r2SCAN+U+rVV10 gives cubic Y$_2$Ni$_2$O$_7$ [Fd$\bar{3}$m, cubic] a modulus of rigidity of 118 GPa and a modulus of elasticity of 299 GPa.
r2SCAN+rVV10 predicts that CsCuTiSeS2 [P21] has a modulus of rigidity of 13 GPa and a modulus of elasticity of 32 GPa.
r2SCAN+U predicts that triclinic CuNiAsO$_4$ [P$\bar{1}$, triclinic] has a modulus of rigidity of 39 GPa and a modulus of elasticity of 96 GPa.
r2SCAN meta-GGA gives tetragonal Fe$_{10}$Al [I4/mmm, tetragonal] a modulus of rigidity of 66 GPa and a modulus of elasticity of 175 GPa.
r2SCAN meta-GGA gives cubic Fe$_2$PtSi [F$\bar{4}$3m, cubic] a modulus of rigidity of 66 GPa and a modulus of elasticity of 179 GPa.
r2SCAN meta-GGA gives tri-α-PbO2-type ZnTa$_2$O$_6$ a modulus of rigidity of 74 GPa and a modulus of elasticity of 193 GPa.
r2SCAN meta-GGA predicts that orthorhombic Nb$_3$Rh$_{11}$Cu$_4$ [Cmmm, orthorhombic] has a modulus of rigidity of 123 GPa and a modulus of elasticity of 314 GPa.
r2SCAN meta-GGA gives ZnB2O4 [C2/c] a modulus of rigidity of 69 GPa and a modulus of elasticity of 176 GPa.
r2SCAN meta-GGA predicts that rhombohedral Pb$_4$PtIr$_3$O$_{14}$ [R$\bar{3}$m, rhombohedral] has a modulus of rigidity of 94 GPa and a modulus of elasticity of 239 GPa.
r2SCAN+rVV10 gives KMo3Te3 [P63/m] a modulus of rigidity of 23 GPa and a modulus of elasticity of 56 GPa.
r2SCAN meta-GGA predicts that hexagonal Ba$_2$Si [P$\bar{6}$2m, hexagonal] has a modulus of rigidity of 13 GPa and a modulus of elasticity of 34 GPa.
r2SCAN+rVV10 predicts that monoclinic CaY$_2$ZrTe$_6$ [C2/m, monoclinic] has a modulus of rigidity of 19 GPa and a modulus of elasticity of 47 GPa.
r2SCAN+rVV10 predicts that trigonal CaZrBi$_2$ [P$\bar{3}$m1, trigonal] has a modulus of rigidity of 30 GPa and a modulus of elasticity of 77 GPa.
r2SCAN meta-GGA predicts that Ba3SiO4 [I4/mcm] has a modulus of rigidity of 32 GPa and a modulus of elasticity of 82 GPa.
r2SCAN+rVV10 predicts that tetragonal La$_2$SnO$_2$ [I4/mmm, tetragonal] has a modulus of rigidity of 34 GPa and a modulus of elasticity of 85 GPa.
r2SCAN+rVV10 predicts that rhombohedral CsNaLiSb [R$\bar{3}$m, rhombohedral] has a modulus of rigidity of 8 GPa and a modulus of elasticity of 20 GPa.
r2SCAN+rVV10 predicts that trigonal Sc$_3$SbTe$_3$ [P$\bar{3}$, trigonal] has a modulus of rigidity of 31 GPa and a modulus of elasticity of 75 GPa.
r2SCAN+rVV10 gives tetragonal Ta$_2$O$_5$ [I4/mmm, tetragonal] a modulus of rigidity of 22 GPa and a modulus of elasticity of 62 GPa. Measurements on Ta2O5 (phase not stated) find a shear modulus of 58 GPa (effective C44 of textured sputtered film, surface acoustic waves) and a Young's modulus of 116 GPa (film, ion-beam sputtered, 150 nm on fused silica, nanoindentation continuous stiffness).
r2SCAN+rVV10 gives monoclinic La$_2$Cu$_2$Te$_3$Se [P2$_1$, monoclinic] a modulus of rigidity of 27 GPa and a modulus of elasticity of 70 GPa.
r2SCAN+rVV10 gives Zn2SnSiN4 [Pna21] a modulus of rigidity of 92 GPa and a modulus of elasticity of 236 GPa.
r2SCAN meta-GGA predicts that orthorhombic Mg$_4$PtF$_{12}$ [P2$_1$2$_1$2, orthorhombic] has a modulus of rigidity of 35 GPa and a modulus of elasticity of 88 GPa.
r2SCAN meta-GGA gives cubic K$_2$NbSbO$_6$ [Fm$\bar{3}$m, cubic] a modulus of rigidity of 127 GPa and a modulus of elasticity of 310 GPa.
r2SCAN meta-GGA gives tetragonal Cd$_2$GaTaN$_4$ [I$\bar{4}$2m, tetragonal] a modulus of rigidity of 53 GPa and a modulus of elasticity of 143 GPa.
r2SCAN meta-GGA predicts that rhombohedral CaGeO$_3$ [R$\bar{3}$, rhombohedral] has a modulus of rigidity of 71 GPa and a modulus of elasticity of 185 GPa. Experiment gives CaGeO3 (perovskite, Pnma) a shear modulus of 109 GPa (isotropic aggregate).